DFT results

Q: What does r2SCAN+rVV10 give for initially bare rutile SnO2(110), after replacing 3.1 O per nm² by S (periodic surface cell, 1.29 nm² in area) (remark: sensitive to the slab's thickness)?
A: The vacuum-referenced VBM of the slab's upper half is -6.98 eV and the lowest empty level of the top half of the slab, measured from vacuum is -5.56 eV.

Q: What does TASK give for a vacant Al site near the interface of SiO2 on both polar faces of Al0.25Ga0.75N (0.6 Å into the Al0.25Ga0.75N from interface 1, the metal face, (0001), of Al0.25Ga0.75N against SiO2, at a site bonded to 3 N + 1 O) (remark: one site in one model; a metastable level in HSE06; includes a wider rearrangement of the stack; the same calculation in HSE06 missed its lab check)?
A: The trap energy E_T − E_V for the +2/+1 transition, with respect to the Al0.25Ga0.75N valence band is 1.30 eV.

Task: estimate the PBE0-D3(BJ)//ωB97X-D3(BJ) result for the gas-phase dissociative electron attachment e⁻ + MoCl(PMe3) → Mo(PMe3)⁻ (as loosely held pieces) + Cl (remark: not checked against measurements).
Answer: reaction threshold energy from thermochemistry at 0 K 4.90 eV

Q: What does r2SCAN ΔSCF on r2SCAN+rVV10 geometries give for a B atom (bonded to 3 F, and to O of the surface) of intact adsorbed BF3 on amorphous HfO2 with a surface fluorine density of 6.7 nm⁻² (surface coverage 0.84 nm⁻²) (remark: its lab check passed, but had no case like this; one small patch, and a learned potential made the glass; the surface is metastable, as it has a lower form)?
A: The E_B(B 1s) (adsorbate-free surface E_vac = 0, calibrated to one experimental line) is 199.83 eV.

Q: What does rev-vdW-DF2//r2SCAN+rVV10 give for Ge(111), H-capped at every top Ge atom, with F in place of 4.8 H per nm² (periodic surface cell, 1.25 nm² in area) (remark: r2SCAN+rVV10 missed its lab check on level shifts)?
A: The shift of the vacuum level from the unmodified surface, relative to the potential deep in the slab is 1.78 eV.

Task: estimate the r2SCAN+rVV10 result for the reaction O(surface) + 1/2 S2(g) → S(surface) + 1/2 O2(g) on surface obtained from bare monoclinic WO3(001) by removing 0.9 O per nm² and filling the vacated sites with S (periodic surface cell, 1.08 nm² in area) (remark: not checked against measurements).
Answer: mean ΔE_rxn from zero up to this coverage 1.78 eV

Q: What does RPBE//r2SCAN+rVV10 give for the reaction TiCl4 → TiCl3* + Cl* (dissociative adsorption) on clean Ir(111) (slab model with a 1.02 nm² lateral cell) (remark: not checked against measurements)?
A: The precursor-state adsorption energy before reaction (negative = bound) is -0.03 eV, the reaction energy relative to the separated reactants is 0.17 eV and the E_rxn at the most stable site found (product vs. separated reactants) is 0.12 eV.

Q: What does r2SCAN meta-GGA give for the recoil ejection of Ga(NH2) from the surface of GaN (10-10) bearing one NH2 on every topmost Ga atom and one H on every topmost N atom (Ga(NH2) recoiling as a unit along the outward normal, bound to the surface by 3 Ga–N bonds, its Ga initially 2.47 Å below the uppermost atom, 0.99 nm² supercell at 0 K)?
A: The pre-kick mean Ga-N bond length to the surface is 1.96 angstrom, the d(Ga-N) within the group, prior to the kick is 1.89 angstrom, the mean N–H bond distance within the group prior to the kick is 1.02 angstrom, the Q_Bader(group) before recoil is 1.06 e, the Bader charge on the kicked Ga atom before the kick is 1.63 e and the average QTAIM charge of the N atoms directly bonded to it before the impulse is -1.58 e.